Computed values

Compound; Case; Theory; Remark; Optical permittivity perpendicular to c; Optical permittivity along c
wurtzite AlN with Mg on 16.7% of the cation sites and Ge on 16.7% of the cation sites; stress-free, one quasi-random Al32Mg8Ge8N48 cell; DFT (LDA); the same calculation in r2SCAN+rVV10 missed its lab check; 4.72; 4.94
wurtzite Al0.75Sc0.25N with Zr on 6.25% of the cation sites and compensating vacancies on 2.08% of the cation sites; (0001) film at -3% biaxial strain, one quasi-random Al32Sc12Zr3N48 cell; DFT-PBEsol; the same calculation in r2SCAN+rVV10 missed its lab check; 5.48; 5.79
wurtzite-type GaN with charge-balanced vacancy concentrations of 4.17% on the cation sublattice and 4.17% on the N sublattice; stress-free, Ga46N46 cell; r²SCAN+rVV10; this method missed its lab check; 5.60; 5.62
wurtzite AlN containing 8.33 at.% gadolinium relative to total cations; (0001) film at -3% biaxial strain, one quasi-random Al44Gd4N48 cell; DFT-r2SCAN; the same calculation in r2SCAN+rVV10 missed its lab check; 4.47; 4.69
wurtzite AlN containing 8.33 at.% ytterbium relative to total cations; stress-free, one quasi-random Al44Yb4N48 cell; DFT-r2SCAN; the same calculation in r2SCAN+rVV10 missed its lab check; 4.40; 4.58
wurtzite-structure GaN containing 12.5 at.% strontium and 12.5 at.% titanium relative to total cations; stress-free, one quasi-random Ga36Sr6Ti6N48 cell; DFT (LDA); the same calculation in r2SCAN+rVV10 missed its lab check; 6.60; 6.81
wurtzite AlN with La on 33.3% of the cation sites; stress-free, one quasi-random Al32La16N48 cell; DFT-r2SCAN; the same calculation in r2SCAN+rVV10 missed its lab check; 5.97; 5.95
wurtzite Al0.67Sc0.33N containing 4.17 at.% boron relative to total cations; stress-free, one quasi-random Al30Sc16B2N48 cell; DFT-PBEsol; the same calculation in r2SCAN+rVV10 missed its lab check; 5.50; 5.83
wurtzite GaN with Zn on 2.08% of the cation sites and O on 2.08% of the anion sites; stress-free, one quasi-random Ga47ZnN47O cell; DFT-HSE06; the same calculation in r2SCAN+rVV10 missed its lab check; 5.06; 5.20
wurtzite Ga0.75Sc0.25N containing 8.33 at.% gadolinium relative to total cations; stress-free, one quasi-random Ga32Sc12Gd4N48 cell; DFT-PBEsol; the same calculation in r2SCAN+rVV10 missed its lab check; 6.41; 6.58
w-AlN with 12.5% of the cation sites occupied by Mg and 12.5% by Zr (dopants in every other c-plane only); stress-free, Al36Mg6Zr6N48 cell; r²SCAN+rVV10; this method missed its lab check; 4.80; 4.93
wurtzite-type Al0.75Sc0.25N doped with magnesium on 4.17% of the cation sites and oxygen on 4.17% of the anion sites; stress-free, one quasi-random Al34Sc12Mg2N46O2 cell; DFT-PBEsol; the same calculation in r2SCAN+rVV10 missed its lab check; 5.15; 5.40
wurtzite AlN with Zn on 16.7% of the cation sites and Hf on 16.7% of the cation sites; stress-free, one quasi-random Al32Zn8Hf8N48 cell; DFT-r2SCAN; the same calculation in r2SCAN+rVV10 missed its lab check; 5.03; 5.26
wurtzite ZnO with Be on 33.3% of the cation sites; stress-free, one quasi-random Zn32Be16O48 cell; DFT (LDA); the same calculation in r2SCAN+rVV10 missed its lab check; 4.05; 4.14
wurtzite-structure AlN containing 6.25 at.% zinc and 2.08 at.% molybdenum relative to total cations; stress-free, one quasi-random Al44Zn3MoN48 cell; DFT-r2SCAN; the same calculation in r2SCAN+rVV10 missed its lab check; 4.50; 4.82
wurtzite GaN containing 8.33 at.% boron relative to total cations; stress-free, one quasi-random Ga44B4N48 cell; DFT-PBEsol; the same calculation in r2SCAN+rVV10 missed its lab check; 5.82; 6.01
wurtzite-structure GaN containing 12.5 at.% lithium and 25 at.% silicon relative to total cations; stress-free, one quasi-random Ga30Si12Li6N48 cell; DFT (LDA); the same calculation in r2SCAN+rVV10 missed its lab check; 5.27; 5.48
wurtzite AlN containing 4.17 at.% boron relative to total cations; (0001) film at -2% biaxial strain, one quasi-random Al46B2N48 cell; DFT-PBEsol; the same calculation in r2SCAN+rVV10 missed its lab check; 4.53; 4.81
wurtzite-type GaN doped with zinc on 4.17% of the cation sites and oxygen on 4.17% of the anion sites; stress-free, one quasi-random Ga46Zn2N46O2 cell; r²SCAN+rVV10; this method missed its lab check; 5.35; 5.51
wurtzite Al0.75Sc0.25N containing 16.7 at.% gallium relative to total cations; (0001) film at -3% biaxial strain, one quasi-random Al28Sc12Ga8N48 cell; DFT (LDA); the same calculation in r2SCAN+rVV10 missed its lab check; 5.31; 5.54
wurtzite AlN containing 83.3 at.% gallium relative to total cations; stress-free, one quasi-random Ga40Al8N48 cell; DFT-r2SCAN; the same calculation in r2SCAN+rVV10 missed its lab check; 5.14; 5.30
wurtzite AlN containing 33.3 at.% gadolinium relative to total cations; (0001) film at -3% biaxial strain, one quasi-random Al32Gd16N48 cell; r²SCAN+rVV10; this method missed its lab check; 5.49; 5.53
wurtzite ZnO containing 50 at.% magnesium relative to total cations; (0001) film at +3% biaxial strain, one quasi-random Zn24Mg24O48 cell; r²SCAN+rVV10; this method missed its lab check; 3.44; 3.51
wurtzite-structure AlN containing 16.7 at.% magnesium and 16.7 at.% hafnium relative to total cations; (0001) film at 0% biaxial strain, one quasi-random Al32Mg8Hf8N48 cell; DFT-PBEsol; the same calculation in r2SCAN+rVV10 missed its lab check; 5.20; 5.51